the gas-phase reaction Ir(thd)(cod) + NH3 → Ir(NH2)(cod) + Hthd, cod: 1,5-cyclooctadiene, thd: 2,2,6,6-tetramethyl-3,5-heptanedionato by ωB97M(2)//PBE0-D3(BJ) (remark: not checked against measurements; a species has a lower, rearranged form) -> enthalpy of reaction at 298 K 193.4 kJ mol⁻¹
gas-phase reaction AlH2(iPr-amd) → AlH2(CH3) + CH3CH(CH3)NC(CH3)NCHCH3, iPr-amd: N,N'-diisopropylacetamidinate by PBE0-D3(BJ) (remark: the same calculation in ωB97M-V missed its lab check) -> enthalpy of reaction at 298 K 281.7 kJ mol⁻¹, entropy change of the reaction at 298 K and 1 bar 210 J/(mol K)
gas-phase reaction Hf(NEt2)4 + H2O → Hf(NEt2)3(OH) + HNEt2 by ωB97M-V//PBE0-D3(BJ) (remark: not checked against measurements) -> enthalpy of reaction at 298 K -66.9 kJ mol⁻¹, ΔG_rxn at 298 K and 1 bar -80 kJ mol⁻¹, ΔG_rxn at 500 K and 1 bar -91 kJ mol⁻¹, ΔG_rxn at 700 K and 1 bar -103 kJ mol⁻¹
the gas-phase reaction GaH2(OH) → GaH + H2O by PBE0-D3(BJ) (remark: not checked against measurements) -> enthalpy of reaction at 298 K 125.8 kJ mol⁻¹, ΔrS(298 K, 1 bar) 126 J/(mol K)
metathesis reaction ZrCl4 + Zn(C2H5)2 → Zr(C2H5)Cl3 + Zn(C2H5)Cl in the gas phase by CCSD(T)//ωB97X-D3(BJ) (remark: not checked against measurements) -> ΔH_rxn at 298 K 22.8 kJ mol⁻¹
metathesis reaction HfF4 + Al(CH3)3 → Hf(CH3)F3 + Al(CH3)2F in the gas phase by PW6B95-D3(BJ)//ωB97X-D3(BJ) (remark: not checked against measurements) -> ΔH_rxn at 298 K 9.9 kJ mol⁻¹
vapor-phase oxidative addition (OA) step Co(CO)2(NO) + CH3OH → CoH(CH3O)(CO)2(NO) by PW6B95-D3(BJ)//ωB97X-D3(BJ) (remark: the same calculation in ωB97M-V missed its lab check on transition metals' reaction enthalpies; spin-contaminated; a species has a lower, rearranged form; the path may end in a higher isomer of the product) -> ΔH_rxn at 298 K 89.0 kJ mol⁻¹
gas-phase reaction Ru(C2H5)Cp(CO) + cyclo[NHSiH2NHSiH2] → RuH(cyclo[NSiH2NHSiH2])(C2H5)Cp(CO), second reactant: a molecular model of a silazane ring of two Si; surface modeled: silicon nitride by PBE0-D3(BJ)//ωB97X-D3(BJ) (remark: not checked against measurements; a structure keeps a stray imaginary mode; a species has a lower, rearranged form) -> ΔH_rxn at 298 K 48.6 kJ mol⁻¹
the gas-phase reaction Zr(NHiPr)(NMe2)3 → ZrH(NMe2)3 + HN=CMe2 by ωB97M(2)//PBE0-D3(BJ) (remark: not checked against measurements) -> enthalpy of reaction at 298 K 173.0 kJ mol⁻¹
gas-phase reaction RhI3 → RhI2 + I by r2SCAN+rVV10//PBE0-D3(BJ) (remark: not checked against measurements; a ground state's spin is unsure) -> enthalpy of reaction at 298 K 182.0 kJ mol⁻¹
gas-phase reaction Ga(OEt)3 + NH3 → Ga(NH2)(OEt)2 + EtOH by ωB97M-V//PBE0-D3(BJ) (remark: not checked against measurements) -> enthalpy of reaction at 298 K 17.5 kJ mol⁻¹, ΔG_rxn at 298 K and 1 bar 7 kJ mol⁻¹, ΔG_rxn at 500 K and 1 bar -3 kJ mol⁻¹, ΔG_rxn at 700 K and 1 bar -14 kJ mol⁻¹
gas-phase reaction AlH2(N(CH3)2) → AlH2(CH3NCH2) + H by r2SCAN+rVV10//PBE0-D3(BJ) (remark: not checked against measurements) -> enthalpy of reaction at 298 K 357.0 kJ mol⁻¹
metathesis reaction Ga(CH3)3 + SiCl4 → Ga(CH3)2Cl + SiCl3CH3 in the gas phase by r2SCAN-D4//ωB97X-D3(BJ) (remark: not checked against measurements) -> ΔH_rxn at 298 K -84.0 kJ mol⁻¹
gas-phase reaction WO2Br2 + SiH4 → WO2HBr + SiH3Br by CCSD(T)//PBE0-D3(BJ) (remark: not checked against measurements) -> enthalpy of reaction at 298 K 52.5 kJ mol⁻¹
gas-phase reaction CH2CHCHO → CH2CHCO + H by RPBE//PBE0-D3(BJ) -> enthalpy of reaction at 298 K 334.5 kJ mol⁻¹
gas-phase reaction CH3C(CH2)NC(CH3)NCCH2 → CH3C(CH2)NCCH3 + CH2CN by ωB97M-V//PBE0-D3(BJ) (remark: not checked against measurements) -> enthalpy of reaction at 298 K 241.4 kJ mol⁻¹
gas-phase reaction Al(iPr-amd)Cl2 → Al(CH3CH(CH3)NC(CH3)NCHCH3)Cl2 + CH3, iPr-amd: N,N'-diisopropylacetamidinate by CCSD(T)//PBE0-D3(BJ) (remark: not checked against measurements) -> enthalpy of reaction at 298 K 331.5 kJ mol⁻¹
gas-phase oxidative addition Ru(PhEt) + CH3CH2I → Ru(C2H5)(PhEt)I, PhEt: ethylbenzene by PBE0-D3(BJ)//ωB97X-D3(BJ) (ωB97X-V for some structures) (remark: the same calculation in ωB97M-V missed its lab check on transition metals' reaction enthalpies) -> ΔH_rxn at 298 K -303.4 kJ mol⁻¹
gas-phase reaction ZnH2 → Zn + H2 by r2SCAN-D4//PBE0-D3(BJ) (remark: not checked against measurements) -> enthalpy of reaction at 298 K 5.0 kJ mol⁻¹
metathesis reaction Al(CH3)2Cl + BH3 → AlH(CH3)2 + BH2Cl in the gas phase by PW6B95-D3(BJ)//ωB97X-D3(BJ) (remark: not checked against measurements) -> ΔH_rxn at 298 K 70.7 kJ mol⁻¹
gas-phase reaction WO2 → WO + O by r2SCAN+rVV10//PBE0-D3(BJ) (remark: not checked against measurements; spin-orbit coupling is treated only roughly; a ground state's spin is unsure) -> enthalpy of reaction at 298 K 707.6 kJ mol⁻¹
gas-phase reaction CH3CH(OH)CH2NCH2 → CH3CH(CH2)OH + CH2N by r2SCAN-D4//PBE0-D3(BJ) (remark: not checked against measurements) -> enthalpy of reaction at 298 K 285.4 kJ mol⁻¹
gas-phase reaction SiH3(NSi2H6) + H2O → SiH3(OH) + disilazane, NSi2H6: disilylamido by PBE0-D3(BJ) (remark: not checked against measurements) -> enthalpy of reaction at 298 K -19.7 kJ mol⁻¹, ΔrS(298 K, 1 bar) 23 J/(mol K)
gas-phase reaction AlH2(Me-amd) → AlH2 + Me-amd, Me-amd: N,N'-dimethylacetamidinate by r2SCAN-D4//PBE0-D3(BJ) (remark: not checked against measurements) -> enthalpy of reaction at 298 K 477.2 kJ mol⁻¹
gas-phase reaction Sc(nPr)3 → ScH(nPr)2 + propene by r2SCAN-D4//PBE0-D3(BJ) (remark: not checked against measurements) -> enthalpy of reaction at 298 K 112.9 kJ mol⁻¹
gas-phase conversion of Ni(CH2CHCH2)2 to Ni(CH2CHCH2)(HCOO) via protonolysis by HCOOH with release of CH3CHCH2 by r2SCAN-D4//ωB97X-D3(BJ) (remark: the same calculation in ωB97M-V missed its lab check on transition metals' reaction enthalpies) -> ΔH_rxn at 298 K -27.6 kJ mol⁻¹
gas-phase reaction AlFI2 → AlI2 + F by PBE0-D3(BJ) (remark: not checked against measurements) -> enthalpy of reaction at 298 K 597.2 kJ mol⁻¹, entropy change of the reaction at 298 K and 1 bar 137 J/(mol K)
the gas-phase reaction Al(NMe2)3 + HF → AlF(NMe2)2 + HNMe2 by r2SCAN-D4//PBE0-D3(BJ) (remark: not checked against measurements) -> enthalpy of reaction at 298 K -104.0 kJ mol⁻¹
gas-phase reaction WOCl2 → WOCl + Cl by r2SCAN+rVV10//PBE0-D3(BJ) (remark: a ground state's spin is unsure) -> enthalpy of reaction at 298 K 457.9 kJ mol⁻¹
the gas-phase reaction ScH3 + H2O → ScH2(OH) + H2 by CCSD(T)//PBE0-D3(BJ) (remark: not checked against measurements) -> enthalpy of reaction at 298 K -198.7 kJ mol⁻¹
gas-phase reaction Al(CH3CH(CH2)CH3)3 → Al(CH3CH(CH2)CH3) + CH3CH(CH3)CH2CH2CH(CH3)CH3 by rev-vdW-DF2//PBE0-D3(BJ) (remark: not checked against measurements) -> enthalpy of reaction at 298 K 125.1 kJ mol⁻¹
gas-phase reaction As(OMe)3 + H2O → As(OH)(OMe)2 + MeOH by CCSD(T)//PBE0-D3(BJ) (remark: not checked against measurements) -> enthalpy of reaction at 298 K 3.0 kJ mol⁻¹